Computed values

* ordered NiGe0.25Si0.75 (space group P21/m): PBEsol formation energy -0.5 eV/atom
* B4NPSb2 (space group R3m): r2SCAN (remark: doubtful: it includes the strain energy of another functional's geometry) formation energy 0.4 eV/atom
* GeSn4S2Te3 (space group I4mm): PET-MAD-S 1.6 (machine-learned potential) formation energy -0.2 eV/atom
* WMoS3Se (space group P3m1): PET-OMat-S (machine-learned potential) (remark: doubtful: it includes the strain energy of another functional's geometry) formation energy -0.8 eV/atom
* ZrAlMo4N6 (space group P-3m1): PBE formation energy -0.6 eV/atom
* Hf4Tl3 (space group P6/mmm): r2SCAN (remark: doubtful: it includes the strain energy of another functional's geometry) formation energy 0.1 eV/atom
* LiCaPb (space group P-6m2): r2SCAN+SOC formation energy -0.6 eV/atom
* Pb2TiNbSe6 (space group P-3m1): PBEsol formation energy -0.6 eV/atom
* Sr2BiNbO6 (space group P4/mmm): PBEsol formation energy -2.3 eV/atom
* IrAl2 (space group P4/mmm): PET-OMat-S (machine-learned potential) formation energy -0.7 eV/atom
* BAlP2 (space group R3m): PET-OMat-S (machine-learned potential) formation energy -0.2 eV/atom
* B2Al4AsPSb4 (space group P3m1): PET-OMAD-S+D3(BJ) (machine-learned potential) formation energy 0.1 eV/atom
* WSb2 (space group Fdd2): PBE formation energy 0.4 eV/atom
* SbSI (space group Pnma), relaxed from Pnma: PET-OMAD-S+D3(BJ) (machine-learned potential) formation energy -0.6 eV/atom [lab value: SbSI (phase not stated): formation enthalpy = -25.4 kcal/mol (vapour pressure measurement)]
* KZn2Al2 (space group I4/mmm): PBEsol formation energy 0.2 eV/atom
* anti-La2O3-type Mg3Sb2: PBEsol formation energy -0.4 eV/atom [lab value: formation enthalpy = -68.1 kcal/mol]
* Ta3Mo3N4 (space group P4mm): LAK (remark: doubtful: it includes the strain energy of another functional's geometry) formation energy -0.8 eV/atom
* NbTa2C3 (space group P-3m1): MACE-MPA-0 (machine-learned potential) formation energy -0.6 eV/atom
* Mn2SiO4 (space group Fd-3m): LDA (remark: not the ground state; doubtful: it includes the strain energy of another functional's geometry) formation energy -2.0 eV/atom [lab value: Mn2SiO4 (Pnma): formation enthalpy = -1730.5 kJ/mol, or -2.5622 eV/atom (298 K)]
* Mo4S6SeTe (space group P3m1): PBE+D3(BJ) formation energy -0.8 eV/atom
* PtPdGe2 (space group Pmc21): WC (remark: doubtful: it includes the strain energy of another functional's geometry) formation energy -0.5 eV/atom
* SnSeN2S (space group I-4m2): PET-OMat-S (machine-learned potential) formation energy 0.7 eV/atom
* monoclinic CoGe (space group C2/m): SevenNet-l3i5 (machine-learned potential) formation energy -0.3 eV/atom
* LuGaYN3 (space group Imm2): PET-OMAD-S (machine-learned potential) formation energy -1.1 eV/atom